First-principles data

Calculations on P6_3/mmc Ti(0001) deposited on R-3m PdCoO2(0001), fit 3 with r²SCAN+rVV10 yield a W_sep of 7.39 J m-2, a shortest distance across the interface of 2.13 Å and a contact potential Vc of -3.00 eV. Calculations on Si0.375Ge0.625/Si0.9375Ge0.0625 grown on Si(001) with HSE06 + spin-orbit coupling yield an electron barrier from Si0.375Ge0.625 into Si0.9375Ge0.0625 of -0.211 eV, a hole barrier from Si0.375Ge0.625 into Si0.9375Ge0.0625 of 0.591 eV, a calculated bandgap of Si0.375Ge0.625 of 0.693 eV and a calculated bandgap of Si0.9375Ge0.0625 of 1.07 eV. With r²SCAN+rVV10, we obtain for Pm-3m FeRh(110) deposited on F-43m SiC(110) (remark: this method failed a lab check: work of separation) a W_sep of 4.01 J m-2. Calculations on Pn-3m Cu2O(110) on P63/mmc BN(0001) with r²SCAN+rVV10 yield a W_sep of 0.649 J m-2, a shortest distance across the interface of 2.09 Å and an interface dipole Δ of 1.19 eV. Calculations on a Fm-3m LiH(100)/R-3m Cs2O(10-14) junction, fit 2 with r²SCAN+rVV10 with HSE06 band edges yield a hole barrier from LiH into Cs2O of -0.546 eV and an electron barrier from Cs2O into LiH of 1.15 eV. Calculations on Hf3Zr3TaOs2 (space group I4mm) with DFT (r2SCAN) yield a calculated density of 12.77 g/cm3, an E_hull (compound itself excluded from the hull) of 95 meV per atom, a cohesive energy (E_coh) of 6.98 eV/atom and a density of states at the Fermi level of 0.90 per eV per atom. With r²SCAN+rVV10, we obtain for Fd-3m Ca2Nb2O7(110) deposited on Fm-3m PbSe(110) a W_sep of 0.416 J m-2 and a shortest distance across the interface of 2.52 Å. Calculations on C2/c BiVO4(11-1) on C2/c GdNbO4(110) with r²SCAN+rVV10 yield a shortest distance across the interface of 2.31 Å and an interface dipole Δ of 1.06 eV. With r²SCAN+rVV10, we obtain for Pm-3m CsCl(100) on Pmmn CrSBr(001) a W_sep of 0.126 J m-2, a shortest distance across the interface of 3.66 Å and an interface dipole Δ of -1.34 eV. With DFT (r2SCAN), we obtain for Ta8ZnAl (space group P4/mmm, No. 123) a calculated density of 14.80 g/cm3, an E_hull (compound itself excluded from the hull) of 64 meV per atom, a cohesive energy (E_coh) of 6.89 eV/atom and a density of states at the Fermi level of 0.73 per eV per atom. Calculations on I-42d AgAlS2(101) deposited on Amm2 BaTiO3(010) with r²SCAN+rVV10 yield a W_sep of 1.16 J m-2, a shortest distance across the interface of 1.78 Å and an interface dipole Δ of 2.56 eV. With r²SCAN+rVV10 with HSE06 band edges, we obtain for a Fm-3m Au(100) contact to Fm-3m RbF(100) (remark: this method failed a lab check: a barrier's change between two metals on one substrate) an n-type SBH of 4.07 eV and a p-type SBH of 3.67 eV. With r²SCAN+rVV10, we obtain for P6_3mc AlN(10-10) deposited on P6_3mc GaN(10-10) a W_sep of 4.43 J m-2, a shortest distance across the interface of 1.88 Å and an interface dipole Δ of -0.437 eV. With r²SCAN+rVV10, we obtain for the W(110)/Al2O3(11−20) (corundum type) interface a vertical distance across the interface of 1.63 Å. With r²SCAN+rVV10 with HSE06 band edges, we obtain for a Fm-3m SrF2(111)/P4/nmm LaOBr(001) junction a hole barrier from SrF2 into LaOBr of -1.82 eV and an electron barrier from LaOBr into SrF2 of 2.23 eV. With r²SCAN+rVV10, we obtain for P-3c1 Mg4Nb2O9(0001) deposited on P6_3/mmc InSe(0001) a W_sep of 0.329 J m-2, a shortest distance across the interface of 2.90 Å and an interface dipole Δ of 0.213 eV.